gaseous AsCl2Br, name: bromodichloroarsine by G0W0@ωB97X-D3(BJ)//ωB97X-D3(BJ) (remark: not checked against measurements) => negative of the energy of occupied level 9 relative to vacuum, counted from the highest, degenerate levels grouped 24.7 eV, negative of the energy of occupied level 10 relative to vacuum, counted from the highest, degenerate levels grouped 25.4 eV, negative of the energy of occupied level 11 relative to vacuum, counted from the highest, degenerate levels grouped 26.7 eV